{"formula": "Ca5Au3", "sg": "I4/mcm", "xc": "DFT (r2SCAN)", "resistivity times mean free path along worst axis [×10⁻¹⁶ Ω m²]": 26.2}
{"formula": "Y2Co3Ru", "sg": "R-3m", "xc": "DFT (r2SCAN)", "resistivity times mean free path along worst axis [×10⁻¹⁶ Ω m²]": 20.2, "spin polarisation of current [%]": 9}
{"formula": "CaAgGa2", "sg": "Pnma", "xc": "DFT (r2SCAN)", "resistivity times mean free path along worst axis [×10⁻¹⁶ Ω m²]": 35.3}
{"formula": "La2SbO", "sg": "P4/nmm", "xc": "r²SCAN+rVV10", "resistivity times mean free path along worst axis [×10⁻¹⁶ Ω m²]": 105}
{"formula": "ScRuAs", "sg": "Ima2", "xc": "DFT (r2SCAN)", "resistivity times mean free path along worst axis [×10⁻¹⁶ Ω m²]": 131}
{"formula": "ZrRuPt2", "sg": "P4/mmm", "xc": "DFT (r2SCAN)", "resistivity times mean free path along worst axis [×10⁻¹⁶ Ω m²]": 11.7}
{"formula": "LaAg3", "sg": "P63/mmc", "xc": "DFT (r2SCAN)", "resistivity times mean free path along worst axis [×10⁻¹⁶ Ω m²]": 17.7}
{"formula": "Sr2Ag4Zn3Ga", "sg": "P-4m2", "xc": "DFT (r2SCAN)", "resistivity times mean free path along worst axis [×10⁻¹⁶ Ω m²]": 25.4}
{"formula": "NiRhIr", "sg": "Imm2", "xc": "DFT (r2SCAN)", "resistivity times mean free path along worst axis [×10⁻¹⁶ Ω m²]": 6.46}
{"formula": "Ba5H4S2", "sg": "R-3m", "xc": "r²SCAN+rVV10", "resistivity times mean free path along worst axis [×10⁻¹⁶ Ω m²]": 293, "spin polarisation of current [%]": 100}
{"formula": "CaLaPt8Ga2", "sg": "P6/mmm", "xc": "DFT (r2SCAN)", "resistivity times mean free path along worst axis [×10⁻¹⁶ Ω m²]": 20.8}
{"formula": "LaNiAuAl2", "sg": "P4/nmm", "xc": "DFT (r2SCAN)", "resistivity times mean free path along worst axis [×10⁻¹⁶ Ω m²]": 29.0}
{"formula": "ScNiPt2", "sg": "P4/mmm", "xc": "DFT (r2SCAN)", "resistivity times mean free path along worst axis [×10⁻¹⁶ Ω m²]": 16.0, "spin polarisation of current [%]": -11}
{"formula": "PdZnAl3", "sg": "Cmce", "xc": "DFT (r2SCAN)", "resistivity times mean free path along worst axis [×10⁻¹⁶ Ω m²]": 19.5}
{"formula": "La4Sb2O", "sg": "I4/mmm", "xc": "r²SCAN+rVV10", "resistivity times mean free path along worst axis [×10⁻¹⁶ Ω m²]": 30.0}
{"formula": "CePdIn", "sg": "P-62m", "xc": "DFT (r2SCAN)", "resistivity times mean free path along worst axis [×10⁻¹⁶ Ω m²]": 29.5}